First-principles data

* Ta2VC3 in C2/m, No. 12: PBEsol N(E) within ~0.4 eV of E_F 0.443 states/eV per atom
* PtBiTe in P213, Br substituting for Te, 1 in 8: PBEsol substitutional energy 0.4 eV